Mo5Al in C2/m, monoclinic by revTPSS -> density of states within about 0.4 eV of the Fermi level 0.623 states/eV per atom
LaIr2Ga2(100) slab in P4/nmm, tetragonal, film thickness 4.3 Å by MS-PBEl -> density of states within about 0.2 eV of the Fermi level 0.480 states/eV per atom
Sc4Zr in C2/m, monoclinic, hafnium atom occupying a scandium lattice site, sublattice concentration 1/24 by AM05 -> density of states within about 0.4 eV of the Fermi level 1.563 states/eV per atom
Mo2Co3Si4(010) slab in Imm2, orthorhombic, film thickness 11.6 Å by PBEsol -> density of states within about 0.2 eV of the Fermi level 0.407 states/eV per atom
YCu2Ga2(100) slab in P4/nmm, tetragonal, film thickness 4.0 Å by r2SCAN -> surface energy 1.4 J/m2
Ni3Cu in P4/mmm, (110) surface, 5.2 Å film by vdW-DF-cx -> net magnetic moment 0.5 μB/atom
Ca3InGa, (001)-oriented film, ~8 Å slab cut parallel to {110} of the tetragonal parent structure, with Y occupying the outermost Ca sites by HISS -> work function 3.5 eV
KMoPO5Cl in P4/nmm, tetragonal by r2SCAN+SOC -> net magnetic moment 0.1 μB/atom
trigonal K2GeF6 by r2SCAN+D3(BJ) -> shear modulus (Hill average) 20.22 GPa, Young's modulus (Hill average) 51.77 GPa, elastic constant C11 76.92 GPa, elastic constant C12 27.68 GPa, elastic constant C13 21.10 GPa, elastic constant C33 62.82 GPa
K2IrO4 in C2/m, (001) surface, 17.4 Å film by LDA -> work function 3.1 eV
RuCu4Ni4 in I4/mmm by r2SCAN -> density 9.564 g/cm³, mean distance to the nearest neighbour 2.467 Å, lattice constant a 7.497 Å, lattice constant c 3.645 Å, mean distance from Ni to its 12 nearest neighbours 2.515 Å, mean distance from Cu to its 12 nearest neighbours 2.530 Å
TaRh3(0001) slab in P63/mmc, hexagonal, film thickness 6.6 Å by r2SCAN -> surface energy 2.5 J/m2
Zr4RhCu3 in R-3m, rhombohedral, neutral copper-on-zirconium antisite defect (8-fold site), 32-atom supercell, elemental reference states by PBEsol -> formation energy 0.9 eV
Mg2Ag2BiSb in Imma, orthorhombic by LDA (remark: doubtful: it includes the strain energy of another functional's geometry) -> energy of mixing from MgAgBi and MgAgSb in the P4/nmm structure 5.168 meV/atom
V3Cr3Pd2 in R32, rhombohedral by PBEsol+SOC -> density of states within about 0.4 eV of the Fermi level 1.256 states/eV per atom, largest spin moment on one atom 1.164 μB, largest orbital moment on one atom, in size 0.007 μB, energy of mixing from V3Pd and Cr3Pd in the Pm-3n structure -5.898 meV/atom
Sn2Si7C(11-20) slab in R3m, rhombohedral, film thickness 7.7 Å by PBEsol -> density of states within about 0.2 eV of the Fermi level 0.340 states/eV per atom